Simulation summary

titanium vanadium nitride (Ti₅V₂N₈) (space group No. 12) by r2SCAN-L => crystallographic density D_x 5.18 g/cm3, N(E_F) 0.28 per eV per atom
SiN₂O₇ (space group No. 2) by r2SCAN+rVV10 => crystallographic density D_x 2.17 g/cm3, energy above the lowest-energy combination of other phases 22 meV/atom, atomization energy per atom 4.48 eV per atom
WMo6Re2C9 (space group P-62m) by r²SCAN => crystallographic density D_x 11.17 g/cm3, energy above the lowest-energy combination of other phases 3 meV/atom, atomization energy per atom 7.10 eV per atom, N(E_F) 0.15 per eV per atom
Ga₃CsTe₈Cl₁₂ (space group No. 1) by r2SCAN+rVV10 => crystallographic density D_x 3.82 g/cm3, energy above the lowest-energy combination of other phases 29 meV/atom, atomization energy per atom 2.89 eV per atom